Calculated properties

When the gas-phase reaction MoOF4 + SiH(OSiH3)3 → MoH(O)F3 + SiF(OSiH3)3 (second reactant: a molecular model of a hydride; surface modeled: silica) is calculated with PW6B95-D3(BJ)//ωB97X-D3(BJ) (ωB97X-V for some structures) (remark: not checked against measurements; part of the path wasn't followed, so the barrier may be higher), the activation enthalpy at 298 K (from separated reactants, singlet path) is 52.8 kJ/mol.
We ran B2GP-PLYP-D3(BJ)//ωB97X-D3(BJ) on the gas-phase electron-impact dissociative ionization ZrO(OH)2 + e⁻ → OH⁺ + ZrO(OH) + 2e⁻ (remark: not checked against measurements) and found that its thermochemical threshold energy at 0 K is 18.15 eV.
We ran HSE06 on a single Pd atom adsorbed on a suspended 2H-MoTe2 monolayer and found that its most stable charge with Fermi level in mid gap is 0.00 e and its only stable charge is 0.00 e.
We ran optB86b-vdW on a stack of α-In2Se3 (fourfold side down), α-In2Se3 (fourfold side up) and α-In2Se3 (fourfold side down) (bottom to top) in AbBcA BcAaB AbBcA stacking (stacking sequence read from the bottom up, capital letters denote anions) (remark: not checked against measurements) and found that its mean electrostatic potential at layer 2's atoms minus layer 1's (from the bottom) is 4.3 mV and its mean electrostatic potential at layer 3's atoms minus layer 2's (from the bottom) is -22.4 mV.
We ran LC-ωPBE-D3(BJ)/SMD//B3LYP-D4 on the wet-etch reaction in which aqueous NH2O⁻ breaks the Ge-Ge bond of germanium modeled as a GeH2(GeH3)-GeH3 cluster (3 extra explicit H2O, [etchant] = 1 M, direct route, no adduct) (remark: this method missed its lab check; ωB97M-V's barriers for Ge and SiGe are far above those from measured etch rates) and found that its Gibbs energy barrier at 25 °C (largest rise from the reactants or any minimum reached first) is 127.8 kJ/mol and its log10 of the Eyring rate per bond in s⁻¹ (25 °C, 1 mol/L of etchant) is -9.6.
We ran rev-vdW-DF2 on cyclo[CCCHCHCHCH] adsorbed on Ru(0001) and found that its shortest bond from adsorbate C to surface Ru is 2.08 Å and its longest C-C bond length within the adsorbate is 1.43 Å.
When the gas-phase reaction Hf(N(CH3)2)3Cp → Hf(CH3NCH2)(N(CH3)2)Cp + HN(CH3)2 is calculated with PBE0-D3(BJ) (remark: the same calculation in ωB97M-V missed its lab check on main-group barriers; the saddle lies below the separated products), the activation enthalpy at 298 K (one step) is 126.2 kJ/mol and the activation entropy at 298 K and 1 bar (one step) is -21 J/(mol K).
When interstitial H at the coincidence interface of RuAl(110) with Ta-terminated WC-type TaN(0001) (one solute atom per 1.51 nm², matched at 6:10 surface cells, rotated by 24.7°, TaN strained by 1.6% and -0.5%) is calculated with r2SCAN (remark: this method missed its lab check; an idealized interface, with no sites tried inside the TaN; its electronic state is unsure; the host has moments that may be an artifact; the conductor would break within itself first), the Rice-Wang change in the work of separation per solute atom (negative if embrittling) (solute on the RuAl fracture surface) is -0.70 eV and the change in the work of separation per area (solute on the RuAl fracture surface) is -0.07 J/m².
We ran r2SCAN+rVV10 on rev-vdW-DF2 geometries on an ordered monolayer of the carboxylic acid C11H5F17O2 (R-COOH → RCOO* + H*, R = 1H,1H,2H,2H-perfluorodecyl, H* on a surface anion) on bare monoclinic HfO2(-111) (2.29 molecules per nm², 1 per cell) (remark: this kind of calculation missed its lab check; such changes were mostly too negative) and found that its change in work function on coating (the step in the vacuum level, with no band bending) is -1.52 eV.
When oxygen vacancy (V_O) in amorphous indium gallium zinc oxide with In:Ga:Zn = 5:1:3 (mean over 4 sites with 2 In + 1 Ga + 1 Zn around the O site, Fermi level at the conduction band minimum, against ½O2) is calculated with HSE06 (remark: a learned potential made the glass; not checked against measurements; some of its traps are shallow in r2SCAN, and may ionise in a larger cell), the formation energy (charge 0) is 3.61 eV.
When a fluorine–gold defect pair (F_i–Au_Si) in Si (charge 0, spin 1, about Cs symmetry, nucleus: Si with 3 Si at 2.33 to 2.34 Å and 1 Au at 2.43 Å, with the most spin, mean of 3 alike) is calculated with DD-PBE0 on HSE06 geometries (remark: the ground state is unsure; the isotropic part lacks core polarization), the isotropic ²⁹Si hyperfine coupling a is -40.2 MHz and the axial ²⁹Si hyperfine coupling b (A∥ = a + 2b) is -15.9 MHz.
When zirconium-site lanthanum (La_Zr) in monoclinic ZrO2 (charge +1, spin 1, about C1 symmetry, nucleus: Zr with 7 O at 2.03 to 2.33 Å, 3.96 Å from the atom with the most spin) is calculated with HSE06 (remark: a lower, rearranged state exists; the isotropic part lacks core polarization), the axial ⁹¹Zr hyperfine coupling b (A∥ = a + 2b) is -2.08 MHz.